DFT results

Crystal & Symmetry & System & Functional & Remark & Formation energy [eV per atom] \\
\hline
trigonal C1 N2 Nd2 O2 & P$\bar{3}$m1 & - & vdW-DF2 & doubtful: it includes the strain energy of another functional's geometry & -2.29 \\
tetragonal Cu1 Fe1 Hf2 & P4/mmm & - & HSE & doubtful: it includes the strain energy of another functional's geometry & 0.00 \\
monoclinic Ge3 Pb5 Sc4 & Cm & - & r²SCAN & - & -0.34 \\
SrAuBi & F-43m & - & HSE & doubtful: it includes the strain energy of another functional's geometry & -0.76 \\
tetragonal Ag1 In1 Mg2 Se4 & I$\bar{4}$2m & - & SCAN & doubtful: it includes the strain energy of another functional's geometry & -0.95 \\
orthorhombic C4 V1 W3 & Fmm2 & - & r2SCAN-L & doubtful: it includes the strain energy of another functional's geometry & -0.20 \\
rhombohedral Cr1 N1 Si1 Ti1 & R3m & - & GGA-PBEsol & - & -0.82 \\
rhombohedral Ga1 La1 Ni2 & R$\bar{3}$m & - & r2SCAN+rVV10 & - & -0.50 \\
orthorhombic N1 Ti4 & Cmmm & - & r2SCAN+rVV10+SOC & - & -0.88 \\
hexagonal Ca1 Cu2 Ge1 & P6$_{3}$/mmc & - & PET-MAD-S 1.6 (machine-learned potential) & - & -0.31 \\
monoclinic B1 Ca3 Ir2 & C2/c & - & r²SCAN & - & -0.51 \\
rhombohedral Cr1 F6 Sr1 & R$\bar{3}$m & - & vdW-DF2 & doubtful: it includes the strain energy of another functional's geometry & -3.38 \\
orthorhombic Pt3 Ta1 Ti4 & Cmmm & - & r²SCAN & - & -0.71 \\
tetragonal As3 Au5 Ba2 & P$\bar{4}$m2 & - & GGA-PBEsol & - & -0.47 \\
monoclinic Hf1 Na1 O6 Zr2 & Cm & - & GAM & doubtful: it includes the strain energy of another functional's geometry & -2.59 \\
triclinic ordered PdSnTe$_{2.5}$Se$_{1.5}$ & P1 & - & MS-B86bl & doubtful: it includes the strain energy of another functional's geometry & -0.14 \\
rhombohedral Co1 Ge4 Ir3 Ta4 & R3m & - & optPBE-vdW & doubtful: it includes the strain energy of another functional's geometry & -0.24 \\
orthorhombic Pd1 Pt3 Ti4 & Fmm2 & - & PET-OMAD-S (machine-learned potential) & - & -0.86 \\
tetragonal Fe4 P2 Sc1 & P4$_{2}$/mnm & - & DFT-LDA & doubtful: it includes the strain energy of another functional's geometry & -0.92 \\
orthorhombic Ag6 Cu2 Pd1 & Immm & - & optB86b-vdW & doubtful: it includes the strain energy of another functional's geometry & 0.02 \\
MoReSe4 & Cm & sheet, 1 layer & r2SCAN+D3(BJ) & - & -0.37 \\
monoclinic S2 Se2 Sn1 Zr1 & C2/m & ultrathin sheet, 1L & MACE-MPA-0 (machine-learned potential) & doubtful: it includes the strain energy of another functional's geometry & -0.85 \\
trigonal Ni2 S3 Sn1 & P$\bar{3}$m1 & - & SevenNet-l3i5 (machine-learned potential) & - & -0.35 \\
rhombohedral As1 Ca1 La1 Se1 & R3m & - & r2SCAN+SOC & doubtful: it includes the strain energy of another functional's geometry & -2.02 \\